Calculated properties

Compound & Case & Functional & Remark & Result \\
\hline
β-Si$_3$N$_4$(0001) (OH: 6.0 nm⁻², NH: 6.0 nm⁻²) & etch step (*N)2SiF2 + HF(g) + H2O(g) → (*N)SiF3 + *NH + H2O(g) (HF breaking the Si-N back bond, with H2O as the proton's relay; once the site has reacted with 1 HF; the site also has a dative bond to *NH2), 1.50 nm² surface cell & r2SCAN+rVV10 & this method missed its lab check on barriers; a lower path may exist; the saddle may be that of another motion; the surface is metastable, as it has a lower form & energy barrier from the adsorbed reactants to the transition state 1.37 eV; relative TS energy (separated reactants = 0) -0.15 eV; reverse barrier height measured from the adsorbed product state 1.26 eV; overall activation barrier including desorption (largest uphill energy difference from any state to a later one) 1.37 eV \\
α-cristobalite SiO2(101) with 4.9 single silanols per nm² & reaction O-Si(OEt)3* + H2O + H2O → O-Si(OH)(OEt)2* + EtOH + H2O (co-reactant's ligand exchange; following O-H* + Si(OEt)4 → O-Si(OEt)3* + EtOH; the grafted Si is bonded to one O of the surface), 1.63 nm² cell & ωB97M-V//r2SCAN+rVV10 with a CCSD(T) cluster correction & r2SCAN+rVV10 missed its lab check on barriers; a lower path may exist & activation barrier from the adsorbed state 1.68 eV; saddle-point energy relative to the separated reactants 0.56 eV; activation energy of the reverse reaction starting from the adsorbed products 0.93 eV; overall barrier height, largest energy difference between any state and a later, higher one, counting desorption 1.68 eV \\
(2×1)-reconstructed Si(100) surface with each dimer atom capped by a single F & etch step (*Si)2CF2 → the surface without it + CF2(g) (CF2 leaving; once the site has reacted with 1 F2; C in place of the reacting Si atom), 1.18 nm² surface cell & r2SCAN+rVV10 & this method missed its lab check on barriers; no saddle was found & E$_a$ 3.57 eV \\
H-terminated Ge(111) (one H per surface Ge atom) & etch step (*Ge)2GeBr2 + HBr(g) → (*Ge)GeBr3 + *GeH (HBr breaking the Ge-Ge back bond; once the site has reacted with 1 HBr), 1.25 nm² surface cell & r2SCAN+rVV10 & this method missed its lab check on barriers & energy barrier from the adsorbed reactants to the transition state 1.68 eV; relative TS energy (separated reactants = 0) 1.41 eV; reverse barrier height 1.54 eV \\
bare monoclinic HfO2(-111) & reaction AlMe2Cl → AlMeCl* + Me* (dissociative adsorption), 1.31 nm² cell & rev-vdW-DF2//r2SCAN+rVV10 & r2SCAN+rVV10 missed its lab check on barriers; a higher saddle may lie on the way; other bonds change too & E$_a$ (from the adsorbed state) 0.70 eV; relative energy of the TS (separated reactants = 0) -1.88 eV; activation barrier for the reverse reaction 0.10 eV \\